Sr2Pd3PtSb4 (strontium palladium platinum antimonide) in P-4m2, no. 115 / DFT (r2SCAN) / interband imaginary permittivity ε″ at 3 eV 6.6 / interband imaginary permittivity ε″ at 5 eV 7.6
ScIr3Ge7 (scandium iridium germanide) in R-3c, no. 167 / DFT (r2SCAN) / interband imaginary permittivity ε″ at 0.5 eV 8.4 / interband imaginary permittivity ε″ at 0.75 eV 19 / interband imaginary permittivity ε″ at 1 eV 18 / interband imaginary permittivity ε″ at 1.25 eV 20 / interband imaginary permittivity ε″ at 1.5 eV 25 / interband imaginary permittivity ε″ at 2 eV 25
Y3Ru2Ga3 in Cmcm / DFT (r2SCAN) / interband imaginary permittivity ε″ at 0.5 eV 60 / interband imaginary permittivity ε″ at 0.75 eV 38 / interband imaginary permittivity ε″ at 1 eV 32 / interband imaginary permittivity ε″ at 1.25 eV 29 / interband imaginary permittivity ε″ at 1.5 eV 28 / interband imaginary permittivity ε″ at 2 eV 21
Pd-Ag-Au compound Pd2AgAu5 in Pbam, no. 55 / DFT (r2SCAN) / interband imaginary permittivity ε″ at 0.5 eV 26 / interband imaginary permittivity ε″ at 0.75 eV 9.7 / interband imaginary permittivity ε″ at 1 eV 12 / interband imaginary permittivity ε″ at 1.25 eV 19 / interband imaginary permittivity ε″ at 1.5 eV 18 / interband imaginary permittivity ε″ at 2 eV 12
Y-Ir-Pd-In compound YIrPdIn in F-43m, no. 216 / DFT (r2SCAN) / interband imaginary permittivity ε″ at 3 eV 10 / interband imaginary permittivity ε″ at 5 eV 7.5
Ca6ZnIn5 in Cmmm / DFT (r2SCAN) / interband imaginary permittivity ε″ at 0.5 eV 22 / interband imaginary permittivity ε″ at 0.75 eV 8.8 / interband imaginary permittivity ε″ at 1 eV 11 / interband imaginary permittivity ε″ at 1.25 eV 14 / interband imaginary permittivity ε″ at 1.5 eV 17 / interband imaginary permittivity ε″ at 2 eV 11
Sc2AlSnC (scandium aluminum tin carbide) in P4/mmm, no. 123 / DFT (r2SCAN) / interband imaginary permittivity ε″ at 0.5 eV 24 / interband imaginary permittivity ε″ at 0.75 eV 16 / interband imaginary permittivity ε″ at 1 eV 13 / interband imaginary permittivity ε″ at 1.25 eV 14 / interband imaginary permittivity ε″ at 1.5 eV 17 / interband imaginary permittivity ε″ at 2 eV 20
Sm-Fe-Al compound SmFe4Al8 in I4/mmm, no. 139 / DFT (r2SCAN) / interband imaginary permittivity ε″ at 3 eV 16 / interband imaginary permittivity ε″ at 5 eV 13
Zr-Cu-Zn compound Zr8Cu3Zn in P4/mmm, no. 123 / DFT (r2SCAN) / interband imaginary permittivity ε″ at 0.5 eV 58 / interband imaginary permittivity ε″ at 0.75 eV 48 / interband imaginary permittivity ε″ at 1 eV 40 / interband imaginary permittivity ε″ at 1.25 eV 35 / interband imaginary permittivity ε″ at 1.5 eV 30 / interband imaginary permittivity ε″ at 2 eV 21
Sc-Ru-Sn compound Sc2RuSn in P4/mmm, no. 123 / DFT (r2SCAN) / interband imaginary permittivity ε″ at 0.5 eV 42 / interband imaginary permittivity ε″ at 0.75 eV 27 / interband imaginary permittivity ε″ at 1 eV 26 / interband imaginary permittivity ε″ at 1.25 eV 36 / interband imaginary permittivity ε″ at 1.5 eV 34 / interband imaginary permittivity ε″ at 2 eV 22
Sn4SbAs5 in I4/mmm, no. 139 / DFT (r2SCAN) / interband imaginary permittivity ε″ at 3 eV 11 / interband imaginary permittivity ε″ at 5 eV 1.8
V6FeSi (vanadium iron silicide) in Pm-3, no. 200 / DFT (r2SCAN) / interband imaginary permittivity ε″ at 0.5 eV 114 / interband imaginary permittivity ε″ at 0.75 eV 79 / interband imaginary permittivity ε″ at 1 eV 68 / interband imaginary permittivity ε″ at 1.25 eV 57 / interband imaginary permittivity ε″ at 1.5 eV 49 / interband imaginary permittivity ε″ at 2 eV 31